First-principles data

When the Mg_Al defect in Al2BeSe4 [I-4, #82] is calculated with the study of a defect (r²SCAN+rVV10, against HSE06's band edges, with one trapped carrier's self-interaction removed), the E_f(defect) at EF = (EV + EC)/2 for the most favorable chemical potentials is 0.32 eV.